DFT results

PBEsol ΔSCF on HSE06 geometries predicts that a Si atom (bonded to 2 Si at 2.34 to 2.36 Å and 1 Ge at 2.49 Å; 2.1 Å from the defect's centre; 7.8 Å into the Si0.75Ge0.25 from the interface) at a Si vacancy (charge -1; spin moment 1 μB; 8.9 Å into the Si0.75Ge0.25 from the interface) in a stack of SiO2 on Si0.75Ge0.25(001) strained to Si (remark: atoms' shifts narrowly missed their lab check; one small model of the interface; the alloy is an ordered stand-in; the frozen core made Si's shifts 12% too large in test molecules) has an initial-state part of the Si 2p shift (relative to the same atom without the defect) of -0.25 eV and a final-state (screening) part of the Si 2p shift (relative to the same atom without the defect) of -0.28 eV.